1. Mg3Ni3P4 (P-43m): DFT-LDA volume 15.5 A^3/atom
2. Cr3Sn (Pm-3n), on the lattice of Cr3Al: LAK magnetic moment per atom 0.00 Bohr magnetons per atom